Calculations on the (11-21) face of SrCo2Al9 (P6/mmm) (non-spin-polarized) with DFT-r2SCAN yield a surface energy of 1.48 J/m2.

Calculations on UCo (I213) with DFT-r2SCAN yield a mean linear thermal expansion at 300 K in the full quasi-harmonic approximation by r2SCAN of 9.3 10⁻⁶/K and a share of the positive part of the expansion at 300 K that modes with a negative Grüneisen parameter cancel, by r2SCAN of 0.00 %.

With Boltzmann equation in r²SCAN+rVV10, we obtain for ordered CdSnSb0.5P1.5 (C2) a share of the lattice thermal conductivity that is tunnelling between modes at 300 K by the Boltzmann equation in r2SCAN of 0.55 %, a ratio of the lattice thermal conductivity in r2SCAN with dispersion forces at 300 K in the best direction to that in the worst of 1.2, a lattice thermal conductivity in r2SCAN with dispersion forces at 300 K in the worst direction of 7.62 W/(m K), a mean width of the phonons, as a share of their frequency, in r2SCAN with dispersion forces at 300 K of 0.8 % and a mean lattice thermal conductivity at 300 K by the Boltzmann equation in r2SCAN of 8.38 W/(m K).

With DFT-r2SCAN, we obtain for Hf2B2C (P63/mmc) a density of 11.85 g/cm³, an energy above competing phases of 45 meV/atom, a cohesive energy of 7.61 eV/atom and a states at Fermi level of 0.09 per eV per atom.